Task: estimate the r²SCAN+rVV10 result for N-site Ru substitutional in a freestanding hexagonal BN sheet (remark: depends on the cell's size; a lower bound, as the guest's own compounds aren't counted; not checked against measurements).
Answer: formation energy when neutral (B-rich, with Ru from hcp Ru) 5.75 eV and formation energy when neutral (N-rich, with Ru from hcp Ru) 8.44 eV

Task: estimate the rev-vdW-DF2 result for an ordered monolayer of the phosphonic acid C11H26NO3P (R-PO(OH)2 → RPO3H* + ½ H2, R = 11-aminoundecyl) on adsorbate-free Ni(111) surface (Γ = 4.81 molecules nm⁻², 1/cell) (remark: not checked against measurements).
Answer: reaction energy per molecule (from the uncoated surface and the gas, negative if favourable) -2.43 eV, reaction energy per area (from the uncoated surface and the gas, negative if favourable) -11.7 eV/nm² and work function of the uncoated surface 5.36 eV

Task: estimate the ωB97M-V//r²SCAN+rVV10 result for the reaction Sr* + PMe3(g) → Sr(PMe3)* at a top Sr atom (originally bonded to 7 F) on (111)-oriented SrF2 surface (A = 1.29 nm² per surface cell) (remark: not checked against measurements).
Answer: reaction energy of the ligand's uptake -0.53 eV

Q: What does ωB97M-V/C-PCM//B3LYP-D4 give for the aqueous cleavage of the Si-O bond of Si(OSiH3)(OH)F-OSiH3 (a cluster model of SiO2) by H3PO4 (3 further explicit waters, etchant at 1 mol/L, associative path) (remark: this method missed its lab check; a structure keeps a stray imaginary mode)?
A: The Gibbs energy of the first intermediate relative to the separated reactants (adduct, 25 °C) is 33.8 kJ/mol.

Task: estimate the PBEsol result for Ru in an interstitial position in AlAs (at the lowest point of the migration energy curve) (remark: not checked against measurements).
Answer: relaxation volume (charge 0) 3.9 Å³

Q: What does r²SCAN+rVV10 give for P substituting for Ni at the coincidence interface of NiAl(110) with two sheets of graphene (substituting on the most open Ni site, one solute atom per 1.04 nm², matched at 9:20 surface cells, rotated by 30°, graphene strained by 0.8% and -1.2%) (remark: not checked against measurements; an idealized interface, with no sites tried inside the graphene)?
A: The segregation energy from a substitutional site in bulk NiAl (negative if bound) is -1.90 eV.

Q: What does r²SCAN give for an O atom (bonded to 3 In and 1 Zn; 2.99 Å from the defect) at an O vacancy holding two H (charge 0; as two H on metals; the missing O was bonded to 3 In and 1 Zn; nearest metals Zn at 1.9 Å, In at 2.1 Å, In at 2.2 Å, In at 2.8 Å and In at 3.0 Å) in indium zinc oxide (amorphous, 1 In per 1 Zn) (remark: such values missed their lab check; a learned potential made the glass)?
A: The quadrupole coupling C_Q of ¹⁷O is -1.55 MHz and the field-gradient asymmetry η is 0.62.

Q: What does r²SCAN give for vacancy-mediated migration of Al in ZrSi2 [Cmcm, orthorhombic] (on Si's site, paired with a Si vacancy, axes c < a < b) (remark: not checked against measurements; activation energies built on it missed their lab check)?
A: The migration barrier (along [001]) is 1.34 eV, the upper bound on the migration barrier (within the (010) plane) is 1.36 eV, the upper bound on the migration barrier (in all three dimensions) is 2.08 eV and the top of the highest hop in which the guest moves (above the lowest guest-vacancy pair) is 1.02 eV.

Task: estimate the r²SCAN ΔSCF on r²SCAN+rVV10 geometries result for a Zr atom (bonded to 4 N, and to 3 N of the surface) of intact adsorbed Zr(NMe2)4 on pristine (0001) facet of β-phase Si3N4 (surface coverage 0.67 nm⁻²) (remark: not checked against measurements; the surface is metastable, as it has a lower form; partly dissociated, with a bond stretched by over 18%; less sure for a transition metal in a compound).
Answer: core-level Zr 3d5/2 binding-energy shift (relative to Zr bonded to 4 N in gaseous Zr(NMe2)4) 1.87 eV, initial-state part of the Zr 3d5/2 shift (relative to Zr bonded to 4 N in gaseous Zr(NMe2)4) 3.21 eV and final-state (screening) part of the Zr 3d5/2 shift (relative to Zr bonded to 4 N in gaseous Zr(NMe2)4) -1.34 eV

Q: What does r²SCAN+rVV10 give for the band of the O-H stretch of weakly hydrogen-bonded OH bonded to Si (the higher in wavenumber of 2 such; 3 modes per cell) at the reacting site before the step O-H* + HfI4 → O-HfI3* + HI on α-cristobalite SiO2(101) with 4.9 single silanols per nm² (1.6 nm² cell) (remark: such values missed their lab check in r2SCAN+rVV10; rough for a hydrogen-bonded group)?
A: The anharmonic wavenumber (Morse estimate) is 3582 cm-1.

Q: What does rev-vdW-DF2 give for a lone osmium adatom on monolayer MoTe2 (remark: the same calculation in r2SCAN+rVV10 missed its lab check on metal adatoms; the adatom is metastable, as it's lower once it enters or rearranges the surface)?
A: The adsorption energy from the free atom (negative if bound) is -3.016 eV.

Task: estimate the HSE06 ΔSCF on r²SCAN geometries result for an O atom (neighbours Ga at 1.88 Å (which has 5 O), Ga at 1.89 Å (4 O), Ga at 1.95 Å (4 O); 2.91 Å from the defect) at an O vacancy (charge 0; the missing O was bonded to 3 Ga; nearest metals Ga at 2.1 Å, Ga at 2.1 Å, Ga at 2.3 Å, Ga at 3.0 Å and Ga at 3.2 Å) in amorphous Ga2O3 (remark: not checked against measurements; a learned potential made the glass).
Answer: core-level O 1s binding-energy shift (relative to its element's mean in the defect-free film) 0.54 eV

Q: What does TASK give for the C vacancy near the interface of a SiO2 layer on 4H-SiC(1-100) (2.0 Å inside the 4H-SiC as measured from interface 1, site with 4 bonds to Si) (remark: one site in one model; the defect moves or rebonds away from this site; the same calculation in HSE06 missed its lab check)?
A: The transition level above valence band of 4H-SiC (+1/0) is 1.60 eV.

Task: estimate the rev-vdW-DF2 result for the band of the symmetric C-H stretch of CH2 bonded to C and Zn (one mode per cell) at the reacting site after the step ZnEt2 → ZnEt* + Et* on bare Ru(0001) (1.0 nm² cell) (remark: such values missed their lab check in r2SCAN+rVV10; the product may have lower forms).
Answer: harmonic wavenumber 2934 cm-1

Q: What does harmonic transition-state theory on RPBE//rev-vdW-DF2 give for RuO3(OH)* → RuO3* + OH* on Al/Ru-terminated RuAl(110) (remark: further bonds break past the saddle)?
A: The log10 of the forward rate constant in s⁻¹ (200 °C) is 8.6, the log10 of the forward rate constant in s⁻¹ (300 °C) is 9.3, the log10 of the forward rate constant in s⁻¹ (400 °C) is 9.8 and the log10 of the backward rate constant in s⁻¹ (300 °C, per site at unit coverages) is 6.3.

Q: What does harmonic transition-state theory on rev-vdW-DF2 give for the reaction between adsorbed H2O and one oxygen adatom forming 2 surface-bound OH species on the (100) face of iridium (remark: this method missed its lab check on barriers; a lower minimum than the products' lies just after the saddle)?
A: The log10 of the backward rate constant in s⁻¹ (300 °C, per site at unit coverages) is 10.8.

Q: What does r²SCAN+rVV10//rev-vdW-DF2 give for HfCp2(NH)Cl adsorbed on Hf/N-terminated HfN(100) (remark: the same calculation in rev-vdW-DF2 missed its lab check)?
A: The formation energy (against Hf(s), CH4(g), HCl(g), NH3(g) and H2(g)) is 5.81 eV.

Q: What does RPBE//r²SCAN+rVV10 give for the reaction SiHCl2* → SiCl2* + H* (decomposition of an adsorbed fragment; the group's H moves to a surface Si atom that is three or more bonds from its site, and its Si atom bonds to a surface Si atom that is two bonds from its site) at the two atoms of one dimer (Si-SiHCl2 and Si-H) on clean Si(001)-(2×1) apart from the reaction site (lateral cell area of 2.36 nm²) (remark: r2SCAN+rVV10 missed its lab check on barriers; a lower path may exist; the reference surface relaxed to a lower form)?
A: The activation barrier is 1.50 eV.

Task: estimate the HSE06 result for a pair made of an O interstitial and an Y-for-Al substitution in sapphire (Al2O3) (charge +2, spin 1, about C1 symmetry, nucleus: O with 1 O at 1.38 Å and 3 Al at 1.88 to 2.04 Å, 5.26 Å from the atom with the most spin).
Answer: isotropic ¹⁷O hyperfine coupling a -2.52 MHz, axial ¹⁷O hyperfine coupling b (A∥ = a + 2b) -5.50 MHz, quadrupole coupling eQVzz/h of ¹⁷O -16.4 MHz, field-gradient asymmetry η 0.07, net spin on the atom (in its Voronoi cell) 0.046 electrons and net s spin on the atom (in its PAW sphere) 0.001 electrons

Task: estimate the DD-RSH-CAM result for Ta in an interstitial position in AlInP2 [P-4m2, tetragonal] (remark: a lower state may be missing; a charge may not be stable; a further charge may be stable; this method missed its lab check).
Answer: highest stable charge 5 e and lowest stable charge -1 e

Q: What does PBE0-D3(BJ)//ωB97X-D3(BJ) give for the gas-phase dissociative electron attachment e⁻ + Se(NH2)(NHtBu) → Se(NHtBu) + NH2⁻ (remark: not checked against measurements)?
A: The thermochemical threshold energy at 0 K is 1.62 eV.

Task: estimate the optB88-vdW//rev-vdW-DF2 result for the reaction Mo(cyclo[CCHCHCHCH])(Cp)* → Mo(Cp)* + cyclo[CCHCHCHCH]* on Si-terminated Mo5Si3(110) (remark: the same calculation in rev-vdW-DF2 missed its lab check).
Answer: activation barrier from the adsorbed reactant 0.88 eV

Q: What does optB88-vdW//rev-vdW-DF2 give for the elementary step CO2* → CO* + O* on Si-terminated MoSi2(112) (tetragonal phase) at an initial O* coverage of 7.3 nm⁻² (lateral cell area: 1.24 nm²) (remark: the same calculation in rev-vdW-DF2 missed its lab check on clean surfaces' barriers; the layer has a lower arrangement that the search missed; the surface itself rearranges; counts from the reactant's rearranged layer; the top may be too high, as its layer is in a higher form than the reactant's; may include a further rebuilding of the surface; any barrier to entering the layer is left out; only an estimate, as no saddle converged)?
A: The energy of the transition state relative to the gas-phase reactant is -0.01 eV.

Task: estimate the HSE06 on r²SCAN geometries result for an O atom (bonded to 3 In and 1 Zn; 3.23 Å from the defect) at an O vacancy with one H 2.3 Å away (charge -1; as H on metal; the missing O was bonded to 2 In and 2 Zn; the metals nearest to the vacant site are Zn at 1.6 Å, In at 1.8 Å, Zn at 1.9 Å, In at 2.3 Å and Ga at 3.4 Å) in a-InGaZnO4 (cooling rate 270 K/ps) (remark: such values missed their lab check; a learned potential made the glass; it may ionize in a larger cell; metals trap two of the electrons, and in HSE06 such forms are almost never as stable as charge +1).
Answer: quadrupole coupling C_Q of ¹⁷O -2.22 MHz